Calculated properties

## orthorhombic YHf₃Ir₂ in Pmc2₁
r2SCAN results
magnetic moment: 0.0 μB per atom

## orthorhombic CaPtAl in Pnma
r2SCAN results
magnetic moment: 0.0 μB per atom

## orthorhombic copper germanium telluride (Cu₂GeTe₃) in Imm2
r²SCAN+rVV10 results
magnetic moment: 0.0 μB per atom

## tetragonal UNi₂Sn₂ in I4/mmm
r2SCAN results
magnetic moment: 0.0 μB per atom

## orthorhombic YGe₃ in Cmcm
r²SCAN+rVV10 results
magnetic moment: 0.0 μB per atom

## orthorhombic YTlSn in Cmcm
r²SCAN+rVV10 results
magnetic moment: 0.0 μB per atom

## full-Heusler Co₂MnSb
r2SCAN results
magnetic moment: 1.5 μB per atom

## Ba2LaAg5S6 in C2/m
r2SCAN results
magnetic moment: 0.0 μB per atom

## TiV4W in F-43m
r2SCAN results
magnetic moment: 0.0 μB per atom

## CuIn3Sb2Se2 in P-4m2
r2SCAN results
magnetic moment: 0.0 μB per atom

## orthorhombic Dy₂O₂(CO₃) in Cmcm
HSE06 results
remark: 4f moments left out
magnetic moment: 0.0 μB per atom

## Ba2Mn2Bi2O in P63/mmc
r²SCAN+rVV10 results
magnetic moment: 0.0 μB per atom